Computed values

compound, space group, functional, result
CeB4O6(OH)2Cl, Cc, r²SCAN+U and HSE06, C11 210 GPa; C12 40.8 GPa; C13 34.5 GPa; C22 212 GPa; C23 38.4 GPa; C33 120 GPa
silver tetrathioarsenate (Ag3AsS4), Pmn21, r²SCAN, C44 11.0 GPa; C55 12.0 GPa; C66 11.4 GPa